Calculated properties

Crystal & Symmetry & Method & Result \\
\hline
Cd2IBr3 & Pmn21 & HSE06 with spin-orbit coupling & Rashba coefficient of the conduction edge in HSE06 0.17 eV Å; share of the conduction edge's spins on one axis in HSE06 70 %; overall share of the conduction edge's spins on one axis in HSE06 70 %; valley splitting of the valence edge in HSE06 0.000 meV; excess of the least direct gap over the band gap with spin-orbit coupling in HSE06 0.02 eV \\
chalcopyrite silver gallium ditelluride & - & HSE06 with spin-orbit coupling & Rashba coefficient of the conduction edge in HSE06 0.09 eV Å; Rashba coefficient of the valence edge in HSE06 0.47 eV Å; overall share of the conduction edge's spins on one axis in HSE06 50 %; excess of the least direct gap over the band gap with spin-orbit coupling in HSE06 0.00 eV; overall share of the valence edge's spins on one axis in HSE06 50 %; valley splitting of the valence edge in HSE06 0.000 meV \\
In3Se2Cl5 & P3 & HSE06 with spin-orbit coupling & Rashba coefficient of the conduction edge in HSE06 0.18 eV Å; share of the conduction edge's spins on one axis in HSE06 50 %; overall share of the conduction edge's spins on one axis in HSE06 50 %; valley splitting of the valence edge in HSE06 0.000 meV; excess of the least direct gap over the band gap with spin-orbit coupling in HSE06 0.07 eV \\
AgHg$_{2}$Te$_{2}$I & Cmc2$_{1}$, #36 & HSE06 with spin-orbit coupling & Rashba coefficient of the conduction edge in HSE06 0.22 eV Å; share of the conduction edge's spins on one axis in HSE06 62 %; overall share of the conduction edge's spins on one axis in HSE06 61 %; valley splitting of the valence edge in HSE06 0.000 meV; excess of the least direct gap over the band gap with spin-orbit coupling in HSE06 0.00 eV \\
PbTeI6 & P312 & HSE06 with spin-orbit coupling & Rashba coefficient of the conduction edge in HSE06 0.13 eV Å; Rashba coefficient of the valence edge in HSE06 0.37 eV Å; overall share of the conduction edge's spins on one axis in HSE06 53 %; excess of the least direct gap over the band gap with spin-orbit coupling in HSE06 0.01 eV; overall share of the valence edge's spins on one axis in HSE06 41 %; valley splitting of the valence edge in HSE06 0.000 meV \\